At the r²SCAN level, Cu4Se5S (space group Pmmn) shows a calculated band gap of 0.00 eV.
According to HSE06, triclinic ZrBa4N4 (space group P-1, No. 2) has a calculated band gap of 1.90 eV.